Computed values

We ran r2SCAN meta-GGA on an O atom (bonded to 2 In and 2 Ga; 3.25 Å from the defect) at interstitial H (charge +1; as a hydroxyl; nearest metals Ga at 2.3 Å, Zn at 2.5 Å, Ga at 2.7 Å, In at 2.7 Å and Ga at 3.0 Å) in amorphous 3:2:1 indium-gallium-zinc oxide (remark: not checked against measurements; a learned potential made the glass; without the cell's charged background, about 0.2 eV higher per unit of positive charge; with the core hole its sign may differ) and found that its initial-state O 1s core-level shift (CLS) from the mean O binding energy in the defect-free film is 0.42 eV and its initial-state ΔBE(O 1s) vs. the same atom without the defect is 0.05 eV.
We ran r2SCAN meta-GGA on Zn₂SnO₄ (P₄₁₂₂) with 3.12% of the Zn atoms replaced by Ge (7.7×10²⁰ cm⁻³) (periodic array of neutral dopants, site beside 6 O, at the undoped r2SCAN lattice, site symmetry 2) (remark: not checked against measurements; another form is close in energy, and other methods may prefer it) and found that its change in Fermi level penetration into the conduction band caused by the spin–orbit interaction (undoped host, rigid-band model, matched electron concentration) is 0.000 eV.
When the reaction MoH2(EtCp)2* → MoH2(cyclo[C(CH2CH2)CHCHCHCH])(EtCp)* + H* on Mo(110) precovered with 9.1 H per nm² (simulation cell of 1.75 nm² in the surface plane) is calculated with harmonic transition-state theory on rev-vdW-DF2 (remark: this method missed its lab check on clean surfaces' barriers; may be too fast, as any rise to the separated fragments isn't counted), the log10 of the probability of reaction per impinging gas molecule at 300 °C, provided the layer does not block it is 0.0.
We ran ωB97X-D3(BJ) on the gas-phase ligand exchange Ni(acac)2 + Al(CH3)3 → Ni(acac)(CH3) + Al(acac)(CH3)2 (acac: acetylacetonate) and found that its length of the new nickel–carbon bond in the first reaction product is 1.94 Å, its BO_Mayer(Ni–C) of the new bond in product 1 is 1.05, its q_Ni (Hirshfeld, product 1) is 0.38 e, its Al–O internuclear separation for the new bond in the second-listed product is 1.85 Å, its BO_Mayer(Al–O) of the new bond in product 2 is 1.34 and its Hirshfeld charge on Al in the second product is 0.50 e.